DFT results

With SCAN+rVV10, we obtain for Ti3AsN (P6_3/mmc, #194) an E_f of -1.05 eV/atom.

Calculations on ordered Mg0.4Cd0.6S0.8Se0.2 (R3m, #160) with HSE06 yield an E_f of -1.08 eV/atom.